Computed values

monoclinic Cd5 Mg1 Te6 (C2/m) by revTPSS (remark: doubtful: it includes the strain energy of another functional's geometry) -> energy of formation -0.4 eV/atom
tetragonal Al2 O5 V1 (I41/amd) by r²SCAN -> largest spin moment on one atom 0.970 μB